Calculated properties

PET-OMAD-S (machine-learned potential) run on NbWSe2Te2 (P-6m2, No. 187), neutral tungsten monovacancy (VW), supercell size: 24 atoms, reference: pure elements (remark: doubtful: it includes the strain energy of another functional's geometry) finished: formation energy = 2.26 eV
PW91 run on ordered Ga0.5Al0.5P (P3m1, No. 156), neutral phosphorus self-interstitial (P_i), supercell size: 36 atoms, reference: pure elements (remark: doubtful: it includes the strain energy of another functional's geometry) finished: formation energy = 3.19 eV
PET-OMat-S+D3(BJ) (machine-learned potential) run on Cu3NbSe3S (R3m, No. 160), neutral sulfur monovacancy (VS), supercell size: 32 atoms, reference: pure elements finished: formation energy = 3.89 eV
DFT (PBE) run on WN (P63mc, No. 186), neutral nitrogen monovacancy (VN), supercell of 36 atoms, under nitrogen-rich conditions finished: formation energy = 1.33 eV
PBE+D3(BJ) run on MoW3S8 (Imm2), neutral S vacancy (site 2 of 4), 24-atom cell, from the pure elements finished: formation energy = 3.48 eV
DFT (LDA) run on zinc-blende GeC (F-43m), neutral Li interstitial, 32-atom cell, C-rich (remark: doubtful: it includes the strain energy of another functional's geometry) finished: formation energy = 1.67 eV
GFN1-xTB (tight binding) run on hexagonal close-packed Ir, neutral iridium vacancy (VIr), supercell size: 36 atoms, reference: pure elements finished: formation energy = -0.29 eV [lab value: Ir (Fm-3m): vacancy formation energy = 1.97 eV]
DFT (LDA) run on ordered PbSe0.8Te0.2 (C2/m, No. 12), neutral selenium monovacancy (VSe) (site 1 of 2), supercell size: 30 atoms, reference: pure elements finished: formation energy = 2.24 eV
DFT (PBEsol) run on γ-AlH3, neutral aluminum monovacancy (VAl) (site 1 of 2), supercell of 48 atoms, under hydrogen-rich conditions (remark: doubtful: it includes the strain energy of another functional's geometry) finished: formation energy = 3.81 eV
PET-OMat-S (machine-learned potential) run on CoCuAl2 (P4/mmm), neutral Cu vacancy, 32-atom cell, from the pure elements finished: formation energy = 0.56 eV
PET-OMAD-S (machine-learned potential) run on LaIrSi3 (I4mm, No. 107), neutral iridium monovacancy (VIr), supercell size: 45 atoms, reference: pure elements finished: formation energy = 3.52 eV
PET-OMat-S (machine-learned potential) run on WVS2Se2 (P3m1, No. 156), neutral selenium-on-tungsten antisite defect (Se_W), supercell size: 24 atoms, reference: pure elements (remark: doubtful: it includes the strain energy of another functional's geometry) finished: formation energy = 5.28 eV